{"compound": "Pd3Te2", "space_group": "R32", "method": "DFT (LDA)", "bulk modulus [GPa]": 105}
{"compound": "tetragonal Mo2ZnSi2", "space_group": "P4/mbm, #127", "method": "DFT-r2SCAN", "formation energy [eV/atom]": -0.23}
{"compound": "trigonal NaTi9Ta4NS25", "space_group": "P3, #143", "method": "DFT-r2SCAN", "shear modulus [GPa]": 17, "Young's modulus [GPa]": 42}
{"compound": "triclinic TlIn6O9F3", "space_group": "P1, #1", "method": "DFT-r2SCAN", "magnetic moment [μB/atom]": 0.00}
{"compound": "hexagonal Hf3TaWSi3N", "space_group": "P-6c2, #188", "method": "DFT-r2SCAN", "bulk modulus [GPa]": 213}
{"compound": "monoclinic Rb5Gd2Sc3O10", "space_group": "P2/c, #13", "method": "r2SCAN+rVV10", "remark": "the magnetic order is undecided", "largest atomic moment [μB]": 6.85, "magnetisation [T]": 0.00, "lead of parallel spins over the best other order [meV per magnetic atom]": -1}
{"compound": "hexagonal EuAl3", "space_group": "P63/mmc, #194", "method": "DFT-r2SCAN", "formation energy [eV/atom]": -0.35}
{"compound": "orthorhombic PaHf2O2N3", "space_group": "Cmcm, #63", "system": "(010) surface", "method": "DFT-r2SCAN", "surface energy [J/m2]": 1.06}
{"compound": "tetragonal Ta4Rh13Pt3", "space_group": "P4/mmm, #123", "method": "DFT-r2SCAN", "bulk modulus [GPa]": 282}
{"compound": "hexagonal Ta2MnAl3", "space_group": "P63/mmc, #194", "method": "DFT-r2SCAN", "largest atomic moment [μB]": 2.97, "magnetisation [T]": 0.00, "size of the spin polarisation at Fermi level [%]": 0.00, "lead of parallel spins over the best other order [meV per magnetic atom]": -160}
{"compound": "rhombohedral Hf5Pt2Cu3In3Sn2", "space_group": "R3m, #160", "system": "neutral V(Cu) defect, Cu-rich chemical potentials", "method": "r2SCAN+rVV10", "formation energy [eV]": 1.92}
{"compound": "K3Gd3O5NH", "space_group": "Cm", "method": "DFT-r2SCAN", "volume [Å³/atom]": 15.8}
{"compound": "trigonal Sc5Ta3B4C6", "space_group": "P3m1, #156", "system": "(10-16) surface", "method": "DFT-r2SCAN", "surface energy [J/m2]": 2.18}
{"compound": "Hf2Nb3BeGeSi2", "space_group": "Pnma", "method": "DFT-PBEsol", "calculated band gap [eV]": 0.00}
{"compound": "triclinic HfTi3O8", "space_group": "P-1, #2", "method": "G0W0 with spin-orbit coupling", "calculated band gap [eV]": 4.05}
{"compound": "tetragonal TiGaAl2", "space_group": "I4/mmm, #139", "method": "DFT-r2SCAN", "magnetic moment [μB/atom]": 0.00}
{"compound": "trigonal Ti3B8O6N8", "space_group": "P3, #143", "method": "DFT-r2SCAN", "magnetic moment [μB/atom]": 0.00}
{"compound": "TiCuSi", "space_group": "I4/mmm", "method": "DFT-r2SCAN", "shear modulus [GPa]": 95, "Young's modulus [GPa]": 238}
{"compound": "trigonal LiLu2AgO4", "space_group": "P-3m1, #164", "method": "r2SCAN+rVV10", "formation energy [eV/atom]": -2.81}
{"compound": "trigonal ErMg8", "space_group": "P3m1, #156", "system": "H(i) defect", "method": "DFT-r2SCAN", "remark": "4f moments left out", "binding energy of one added H atom [eV]": 1.06, "volume that one added H atom takes up [Å³]": 2.7, "change of the cell's net moment with one H atom added [μB]": 0.00}
{"compound": "triclinic Pa2GeO6", "space_group": "P-1, #2", "method": "DFT-r2SCAN", "calculated least direct gap [eV]": 1.76}
{"compound": "SrLaBiZnO6", "space_group": "P21", "method": "DFT-HSE06", "calculated least direct gap [eV]": 2.41, "calculated band gap with spin-orbit coupling [eV]": 2.42}
{"compound": "cubic ThMnNi4", "space_group": "F-43m, #216", "method": "DFT-r2SCAN", "largest atomic moment [μB]": 4.12, "magnetisation [T]": 0.70, "size of the spin polarisation at Fermi level [%]": 38, "lead of parallel spins over the best other order [meV per magnetic atom]": 86}
{"compound": "NaYPd6B", "space_group": "F-43m", "system": "(100) surface", "method": "DFT-r2SCAN", "surface energy [J/m2]": 1.54}